amorphous oxide with a metal composition of In:Ga:Zn = 2:1:2, Ga atom (with a share of the trapped electrons; neighbours O at 1.88, 1.97, 2.16 and 2.35 Å; nearest metal Zn at 2.65 Å; 1.62 Å from the defect) at an O vacancy (charge 0; the missing O was bonded to 1 In, 1 Ga and 1 Zn; nearest metals Ga at 1.6 Å, Zn at 1.6 Å, In at 2.0 Å, In at 3.5 Å and Ga at 3.6 Å) by r2SCAN (remark: a learned potential made the glass) → s-electron gain inside the atomic sphere vs. the same atom with no defect 0.10
amorphous In-Zn oxide (In:Zn = 1:3), In atom (with a share of the trapped electrons; neighbours O at 2.11, 2.18, 2.21 and 2.28 Å; nearest metal In at 3.02 Å; 1.96 Å from the defect) at an O vacancy (charge 0; the missing O was bonded to 3 In and 1 Zn; nearest metals In at 2.0 Å, In at 2.0 Å, In at 2.7 Å, Zn at 2.7 Å and Zn at 2.9 Å) by r2SCAN (remark: a learned potential made the glass; it may ionize in a larger cell) → s-electron gain inside the atomic sphere vs. the same atom with no defect 0.10
amorphous gallium zinc oxide with an atomic Ga:Zn ratio of 1:1, Ga atom (with a share of the trapped electrons; neighbours O at 1.82, 1.92 and 1.96 Å; nearest metal Zn at 2.43 Å; 1.38 Å from the defect) at an O vacancy (charge 0; the missing O was bonded to 2 Ga and 1 Zn; nearest metals Ga at 1.4 Å, Zn at 1.8 Å, Ga at 2.1 Å, Ga at 3.3 Å and Zn at 3.3 Å) by r2SCAN (remark: a learned potential made the glass) → s-electron gain inside the atomic sphere vs. the same atom with no defect 0.10
amorphous oxide with a metal composition of In:Ga:Zn = 2:2:1, In atom (with a share of the trapped electrons; neighbours O at 2.21, 2.21 and 2.26 Å; nearest metal In at 3.15 Å; 3.88 Å from the defect) at interstitial H (charge -1; as a hydroxyl; nearest metals In at 2.6 Å, In at 2.6 Å, In at 2.8 Å, Zn at 3.1 Å and In at 3.2 Å) by r2SCAN (remark: a learned potential made the glass; metals trap two of the electrons, and in HSE06 such forms are almost never as stable as charge +1; includes a lasting rearrangement of the glass) → s-electron gain inside the atomic sphere vs. the same atom with no defect 0.20
amorphous In-Ga-Zn oxide (In:Ga:Zn = 2:1:1), In atom (with a share of the trapped electrons; neighbours O at 2.15, 2.19, 2.23, 2.36 and 2.64 Å; nearest metal In at 3.07 Å; 3.87 Å from the defect) at interstitial H (charge -1; as a hydroxyl; nearest metals Ga at 2.5 Å, Ga at 2.6 Å, In at 2.8 Å, Ga at 3.1 Å and Ga at 3.1 Å) by r2SCAN (remark: a learned potential made the glass; it may ionize in a larger cell; metals trap two of the electrons, and in HSE06 such forms are almost never as stable as charge +1; includes a lasting rearrangement of the glass) → s-electron gain inside the atomic sphere vs. the same atom with no defect 0.13
amorphous oxide with a metal composition of In:Ga:Zn = 4:1:1, In atom (with a share of the trapped electrons; neighbours O at 2.07, 2.10 and 2.19 Å; nearest metal In at 2.98 Å; 1.69 Å from the defect) at an O vacancy (charge 0; the missing O was bonded to 4 In; nearest metals In at 1.7 Å, In at 1.9 Å, In at 2.4 Å, In at 2.7 Å and In at 3.5 Å) by r2SCAN (remark: a learned potential made the glass) → s-electron gain inside the atomic sphere vs. the same atom with no defect 0.14
amorphous indium gallium oxide with an atomic In:Ga ratio of 1:5, Ga atom (with a share of the trapped electrons; neighbours O at 1.91, 1.94, 2.05 and 2.14 Å; nearest metal In at 2.64 Å; 1.76 Å from the defect) at an O vacancy (charge 0; the missing O was bonded to 1 In and 2 Ga; nearest metals In at 1.5 Å, Ga at 1.8 Å, Ga at 2.5 Å, Ga at 3.4 Å and Ga at 3.7 Å) by r2SCAN (remark: a learned potential made the glass) → s-electron gain inside the atomic sphere vs. the same atom with no defect 0.09
amorphous oxide with a metal composition of In:Ga:Zn = 1:3:2, In atom (with a share of the trapped electrons; neighbours O at 2.15, 2.22, 2.23 and 2.36 Å; nearest metal Zn at 2.52 Å; 2.73 Å from the defect) at an O vacancy holding one H (charge -1; as H on metal; the missing O was bonded to 1 In, 1 Ga and 2 Zn; nearest metals Ga at 1.5 Å, Zn at 1.9 Å, Zn at 2.6 Å, In at 2.7 Å and Ga at 3.6 Å) by r2SCAN (remark: a learned potential made the glass; it may ionize in a larger cell; metals trap two of the electrons, and in HSE06 such forms are almost never as stable as charge +1) → s-electron gain inside the atomic sphere vs. the same atom with no defect 0.15
amorphous InGaZnO4, In atom (with a share of the trapped electrons; neighbours O at 2.04, 2.12, 2.16, 2.29 and 2.52 Å; nearest metal In at 2.85 Å; 4.98 Å from the defect) at interstitial H (charge -1; as a hydroxyl; nearest metals Ga at 2.7 Å, In at 2.8 Å, In at 2.8 Å, Zn at 2.9 Å and In at 2.9 Å) by r2SCAN (remark: a learned potential made the glass; it may ionize in a larger cell; metals trap two of the electrons, and in HSE06 such forms are almost never as stable as charge +1) → s-electron gain inside the atomic sphere vs. the same atom with no defect 0.05
amorphous Ga-Zn oxide (Ga:Zn = 1:5), Zn atom (with a share of the trapped electrons; neighbours O at 1.99, 1.99 and 2.04 Å; nearest metal Ga at 2.41 Å; 4.89 Å from the defect) at an O vacancy holding one H (charge -1; as H on metal; the missing O was bonded to 1 Ga and 2 Zn; nearest metals Zn at 1.8 Å, Zn at 2.1 Å, Zn at 2.7 Å, Zn at 2.7 Å and Ga at 2.9 Å) by r2SCAN (remark: a learned potential made the glass; metals trap two of the electrons, and in HSE06 such forms are almost never as stable as charge +1) → s-electron gain inside the atomic sphere vs. the same atom with no defect 0.10
amorphous oxide with a metal composition of In:Ga:Zn = 3:1:1, In atom (with a share of the trapped electrons; neighbours O at 2.14, 2.15, 2.31 and 2.33 Å; nearest metal In at 3.04 Å; 2.55 Å from the defect) at interstitial H (charge -1; as a hydroxyl; nearest metals In at 2.5 Å, In at 2.6 Å, In at 2.7 Å, Zn at 2.8 Å and In at 2.8 Å) by r2SCAN (remark: a learned potential made the glass; metals trap two of the electrons, and in HSE06 such forms are almost never as stable as charge +1; includes a lasting rearrangement of the glass) → s-electron gain inside the atomic sphere vs. the same atom with no defect 0.18
amorphous oxide with a metal composition of In:Ga:Zn = 1:1:4, In atom (with a share of the trapped electrons; neighbours O at 2.06, 2.21, 2.29 and 2.31 Å; nearest metal Zn at 2.61 Å; 2.68 Å from the defect) at interstitial H (charge -1; as a hydroxyl; nearest metals Zn at 2.4 Å, Zn at 2.6 Å, Zn at 2.6 Å, Ga at 2.7 Å and In at 2.7 Å) by r2SCAN (remark: a learned potential made the glass; the structure isn't a minimum in HSE06; it may ionize in a larger cell; metals trap two of the electrons, and in HSE06 such forms are almost never as stable as charge +1) → s-electron gain inside the atomic sphere vs. the same atom with no defect 0.16
amorphous Ga2O3 (a-Ga2O3), Ga atom (with a share of the trapped electrons; neighbours O at 1.88, 1.96 and 2.02 Å; nearest metal Ga at 2.51 Å; 1.89 Å from the defect) at an O vacancy (charge 0; the missing O was bonded to 3 Ga; nearest metals Ga at 1.2 Å, Ga at 1.9 Å, Ga at 2.5 Å, Ga at 3.3 Å and Ga at 3.4 Å) by r2SCAN (remark: a learned potential made the glass; includes a lasting rearrangement of the glass) → s-electron gain inside the atomic sphere vs. the same atom with no defect 0.14
amorphous oxide with a metal composition of In:Ga:Zn = 2:3:1, In atom (with a share of the trapped electrons; neighbours O at 2.12, 2.14, 2.17 and 2.22 Å; nearest metal Ga at 2.75 Å; 3.86 Å from the defect) at interstitial H (charge -1; as a hydroxyl; nearest metals Ga at 2.5 Å, Ga at 2.7 Å, In at 2.8 Å, In at 3.0 Å and Ga at 3.2 Å) by r2SCAN (remark: a learned potential made the glass; it may ionize in a larger cell; metals trap two of the electrons, and in HSE06 such forms are almost never as stable as charge +1) → s-electron gain inside the atomic sphere vs. the same atom with no defect 0.09
amorphous oxide with a metal composition of In:Ga:Zn = 5:1:6, Zn atom (with a share of the trapped electrons; neighbours O at 2.00, 2.24 and 2.26 Å; H at 1.67 Å; nearest metal Zn at 2.46 Å; 1.67 Å from the defect) at an O vacancy holding one H (charge -1; as H on metal; the missing O was bonded to 1 In and 3 Zn; nearest metals Zn at 1.6 Å, Zn at 1.8 Å, In at 2.0 Å, Zn at 2.2 Å and Zn at 3.1 Å) by r2SCAN (remark: a learned potential made the glass; it may ionize in a larger cell; metals trap two of the electrons, and in HSE06 such forms are almost never as stable as charge +1) → s-electron gain inside the atomic sphere vs. the same atom with no defect 0.07
amorphous oxide with a metal composition of In:Ga:Zn = 1:4:1, In atom (with a share of the trapped electrons; neighbours O at 2.13, 2.25, 2.43 and 2.45 Å; nearest metal Zn at 2.62 Å; 3.02 Å from the defect) at interstitial H (charge -1; as a hydroxyl; nearest metals Ga at 2.4 Å, Zn at 2.5 Å, Zn at 2.5 Å, Ga at 2.8 Å and In at 3.0 Å) by r2SCAN (remark: a learned potential made the glass; it may ionize in a larger cell; metals trap two of the electrons, and in HSE06 such forms are almost never as stable as charge +1) → s-electron gain inside the atomic sphere vs. the same atom with no defect 0.25